First-principles data

BiAuOS (C2/m)
functional: r2SCAN
elastic modulus c46: 3.1 GPa

Ir₃Te₂Se₆ (R-3)
functional: r2SCAN
elastic modulus c15: -0.1 GPa

ordered ZnTe₀.₅Se₀.₅ (P3m1)
functional: r²SCAN+rVV10
elastic modulus c11: 95.1 GPa
elastic modulus c12: 43.6 GPa
elastic modulus c13: 32.9 GPa
elastic modulus c33: 116 GPa
elastic modulus c44: 21.6 GPa
elastic modulus c14: -0.8 GPa

Tl₇Sb₂ (Im-3m)
functional: r²SCAN+rVV10
elastic modulus c11: 41.6 GPa
elastic modulus c12: 27.4 GPa
elastic modulus c44: 11.7 GPa

Cu2Al2Te3Se (C2)
functional: r²SCAN+rVV10
elastic modulus c44: 37.3 GPa
elastic modulus c55: 25.2 GPa
elastic modulus c66: 38.6 GPa
elastic modulus c15: -10.4 GPa
elastic modulus c25: 1.1 GPa
elastic modulus c35: 9.2 GPa

AuTe₂S (P-1)
functional: r²SCAN+rVV10
elastic modulus c24: 4.9 GPa
elastic modulus c25: 10.6 GPa
elastic modulus c26: -7.6 GPa
elastic modulus c34: -3.0 GPa
elastic modulus c35: 1.8 GPa
elastic modulus c36: -0.6 GPa

Sc₅In (Cmmm)
functional: r2SCAN
elastic modulus c11: 93.7 GPa
elastic modulus c12: 44.5 GPa
elastic modulus c13: 47.2 GPa
elastic modulus c22: 99.3 GPa
elastic modulus c23: 45.5 GPa
elastic modulus c33: 91.1 GPa

BaS₂O₇ (P-1)
functional: r2SCAN
elastic modulus c11: 39.4 GPa
elastic modulus c12: 12.3 GPa
elastic modulus c13: 16.1 GPa
elastic modulus c22: 33.2 GPa
elastic modulus c23: 27.0 GPa
elastic modulus c33: 38.4 GPa

YScMg (Cmcm)
functional: r2SCAN
elastic modulus c11: 66.9 GPa
elastic modulus c12: 45.4 GPa
elastic modulus c13: 30.8 GPa
elastic modulus c22: 86.1 GPa
elastic modulus c23: 7.3 GPa
elastic modulus c33: 103 GPa

BeP₂O₆ (P2₁/c)
functional: r2SCAN
elastic modulus c46: -1.6 GPa

C16H16N2O10Zn (P1)
functional: r²SCAN+rVV10
elastic modulus c24: 3.1 GPa
elastic modulus c25: 5.5 GPa
elastic modulus c26: -10.8 GPa
elastic modulus c34: -0.7 GPa
elastic modulus c35: 3.1 GPa
elastic modulus c36: -3.2 GPa

Ag₄AuSn (Amm2)
functional: r2SCAN
elastic modulus c11: 158 GPa
elastic modulus c12: 74.9 GPa
elastic modulus c13: 73.2 GPa
elastic modulus c22: 114 GPa
elastic modulus c23: 89.0 GPa
elastic modulus c33: 115 GPa

MgNiFe4O8 (C2/m)
functional: r²SCAN+U
elastic modulus c11: 299 GPa
elastic modulus c12: 136 GPa
elastic modulus c13: 131 GPa
elastic modulus c22: 314 GPa
elastic modulus c23: 126 GPa
elastic modulus c33: 319 GPa

Co3NiSb12 (R-3)
functional: r2SCAN
elastic modulus c15: -0.1 GPa

TlBi₂ (P6/mmm)
functional: r²SCAN+rVV10
elastic modulus c11: 67.4 GPa
elastic modulus c12: 51.7 GPa
elastic modulus c13: 27.2 GPa
elastic modulus c33: 82.7 GPa
elastic modulus c44: 10.9 GPa

Pd₄Pt₄Te (I4/mmm)
functional: r2SCAN
elastic modulus c11: 276 GPa
elastic modulus c12: 147 GPa
elastic modulus c13: 184 GPa
elastic modulus c33: 247 GPa
elastic modulus c44: 67.4 GPa
elastic modulus c66: 26.8 GPa

DyIrGe (Pnma)
functional: r2SCAN
elastic modulus c44: 91.6 GPa
elastic modulus c55: 72.4 GPa
elastic modulus c66: 74.7 GPa

Y₃Pd₂Zn₄ (C2/m)
functional: r2SCAN
elastic modulus c46: -4.3 GPa

Ca₂NiN₂ (C2/m)
functional: r2SCAN
elastic modulus c46: -2.7 GPa

ZrCu (P2₁/m)
functional: r2SCAN
elastic modulus c11: 157 GPa
elastic modulus c12: 92.9 GPa
elastic modulus c13: 103 GPa
elastic modulus c22: 198 GPa
elastic modulus c23: 98.6 GPa
elastic modulus c33: 191 GPa

PtAsSe₄ (C2/m)
functional: r²SCAN+rVV10
elastic modulus c44: 43.9 GPa
elastic modulus c55: 24.7 GPa
elastic modulus c66: 12.2 GPa
elastic modulus c15: -21.4 GPa
elastic modulus c25: 0.3 GPa
elastic modulus c35: -23.5 GPa

Ag₅MgS₄ (Immm)
functional: r2SCAN
remark: elastically unstable
elastic modulus c44: 24.1 GPa
elastic modulus c55: 12.5 GPa
elastic modulus c66: -19.9 GPa

Sr₂Ca₃Ga₂ (C2/m)
functional: r2SCAN
elastic modulus c46: -1.2 GPa

ordered Hf₀.₅Zr₀.₅Ge₂ (Amm2)
functional: r2SCAN
elastic modulus c11: 240 GPa
elastic modulus c12: 83.8 GPa
elastic modulus c13: 71.2 GPa
elastic modulus c22: 213 GPa
elastic modulus c23: 71.6 GPa
elastic modulus c33: 176 GPa

C₁₂H₂₀N₁₀O₆Zn (P-1)
functional: r²SCAN+rVV10
elastic modulus c44: 22.3 GPa
elastic modulus c55: 4.4 GPa
elastic modulus c66: 3.9 GPa
elastic modulus c14: 5.7 GPa
elastic modulus c15: 2.2 GPa
elastic modulus c16: -0.9 GPa

SrGeSeO₆ (P312)
functional: r2SCAN
elastic modulus c11: 279 GPa
elastic modulus c12: 111 GPa
elastic modulus c13: 57.4 GPa
elastic modulus c33: 151 GPa
elastic modulus c44: 48.3 GPa
elastic modulus c15: -23.2 GPa

Sc₂Ni₂Au (P4/mbm)
functional: r2SCAN
elastic modulus c11: 176 GPa
elastic modulus c12: 115 GPa
elastic modulus c13: 98.2 GPa
elastic modulus c33: 145 GPa
elastic modulus c44: 49.6 GPa
elastic modulus c66: 46.4 GPa

NiCu₅Zn (Cm)
functional: r2SCAN
elastic modulus c11: 248 GPa
elastic modulus c12: 141 GPa
elastic modulus c13: 104 GPa
elastic modulus c22: 207 GPa
elastic modulus c23: 142 GPa
elastic modulus c33: 246 GPa

ordered Ba₀.₇₅Sr₀.₂₅C₂O₄ (P1)
functional: r2SCAN
elastic modulus c24: 0.3 GPa
elastic modulus c25: 1.2 GPa
elastic modulus c26: 1.1 GPa
elastic modulus c34: 1.6 GPa
elastic modulus c35: -2.5 GPa
elastic modulus c36: -3.7 GPa

Zr₄Ga₂S (C2/m)
functional: r2SCAN
elastic modulus c11: 142 GPa
elastic modulus c12: 120 GPa
elastic modulus c13: 75.6 GPa
elastic modulus c22: 178 GPa
elastic modulus c23: 89.5 GPa
elastic modulus c33: 245 GPa

Sc₆GaSi₂ (Immm)
functional: r2SCAN
elastic modulus c44: 47.9 GPa
elastic modulus c55: 65.6 GPa
elastic modulus c66: 66.1 GPa

La₇PdPt₄ (Cm)
functional: r2SCAN
elastic modulus c46: 0.0 GPa